Simulation summary

Zr3SSe5 (P3m1), +2% biaxial strain in the (0001) plane, other dimensions held
functional: r²SCAN+D3(BJ)
computed Eg: 0.81 eV

Sr2AgSi (No. 38)
functional: LAK
density of states within about 0.2 eV of the Fermi energy: 0.573 states/eV per atom
average Fermi velocity: 3.399 10⁵ m/s

CsAlTe2 (No. 140)
functional: DFT (LDA)
cell volume per atom: 34.3 Å³ per atom

zinc-blende SiGe (F-43m), -0.5% uniaxial strain along [110]
functional: DFT (r2SCAN)
cell volume per atom: 21.2 Å³ per atom